DFT results

At the rev-vdW-DF2 level, the band of the bend of GeH bonded to Ge and two Si (2 modes per cell) at the reacting site after the step PH3(g) → PH2* + H* (at the two atoms of one dimer (bare Ge and bare Ge)) on silicon (001) (clean, 2x1 reconstruction) (simulation cell of 2.4 nm²) (remark: not checked against measurements; the product may have lower forms) shows an out-of-plane IR intensity per cell of 0.3 km/mol.

At the GGA-PBEsol level, the band of the Mo-O stretch of O bonded to Mo and Si (mixed with the Si-O stretch of O bonded to Mo and Si; one mode per cell) at the reacting site after the step O-MoCl4* + H2O → O-MoCl3(OH)* + HCl (earlier: MoCl5 binds at O-H and loses Cl as HCl) on α-cristobalite SiO2(101) with 4.9 single silanols per nm² (1.6 nm² cell) (remark: not checked against measurements; the product may have lower forms) shows an out-of-plane IR intensity per cell of 340 km/mol.